Calculated properties

compound  space group  system  method  remark  result
MgIr2Sn2  Pmmn  neutral Ir vacancy (8-fold site), 30-atom cell, from the pure elements  DFT-PBEsol  -  formation energy 0.8 eV
ZrFeRhGa  F-43m, no. 216  -  DFT-PBEsol  -  volume per atom 14 Å³ per atom
SrCuSF  P4/nmm, no. 129  selenium at the fluorine position, 1 in every 8 substituted  SCAN+rVV10  doubtful: it includes the strain energy of another functional's geometry  substitutional energy 7.5 eV
BeGePAs  I2<sub>1</sub>2<sub>1</sub>2<sub>1</sub>, no. 24  bismuth at the phosphorus position, 1 in every 16 substituted  DFT-r2SCAN  -  substitutional energy 1.6 eV
Sn<sub>2</sub>Si<sub>5</sub>CGe<sub>6</sub>  P1, no. 1  neutral silicon-on-tin antisite defect (site 2 of 2), 28-atom supercell, elemental reference states  N12  doubtful: it includes the strain energy of another functional's geometry  formation energy -0.4 eV
La8Ge5Sn  I-4  Si substituting for Ge (site 1 of 2), 1 in 10  DFT-r2SCAN  -  substitutional energy 0.5 eV
SnGe<sub>10</sub>Si  P3m1, no. 156  neutral germanium vacancy (site 9 of 10), 48-atom supercell, elemental reference states  r²SCAN+rVV10  doubtful  formation energy 2.3 eV
La2Mo2C3  C2/m  -  PET-MAD-S 1.6 (machine-learned potential)  -  E<sub>form</sub> -0.3 eV per atom
Ba4NiO6  R-3c  -  DFT-r2SCAN  -  calculated largest gap near E<sub>F</sub> 1.263 eV; calculated E<sub>LUMO</sub> − E<sub>HOMO</sub> 1.263 eV
TlAsS2  P-1  sheet, 1 layer  SG4  -  hole conductivity effective mass (directional harmonic mean) 3.736 m_0
(110)-oriented RuCo<sub>2</sub>GeSi<sub>2</sub> surface  P4mm, no. 99  film thickness 6.1 Å  DFT-HSE06  doubtful: it includes the strain energy of another functional's geometry  surface energy 1.3 J m-2
Ta5Nb4Pt  P4/mmm  -  DFT-HSE06  doubtful: it includes the strain energy of another functional's geometry  E<sub>form</sub> -0.2 eV per atom
(11-20)-oriented MgY<sub>2</sub>GeO<sub>6</sub> surface  R-3, no. 148  film thickness 5.4 Å  HISS  -  calculated E<sub>g</sub>^dir 5.629 eV
BaSrPt<sub>2</sub>Sn<sub>6</sub>  Amm2, no. 38  -  SCAN  doubtful: it includes the strain energy of another functional's geometry  E<sub>form</sub> -0.8 eV per atom
Mg<sub>5</sub>S<sub>3</sub>Te<sub>2</sub>  Immm, no. 71  -  TASK  -  hole conductivity effective mass (directional harmonic mean) 0.418 m_0
CsRbAgSb  P2<sub>1</sub>/m, no. 11  radium at the rubidium position, 1 in every 8 substituted  DFT-PBEsol  doubtful  M<sub>tot</sub> per cell 0.217 Bohr magnetons; maximum atom-resolved spin moment 0.017 Bohr magnetons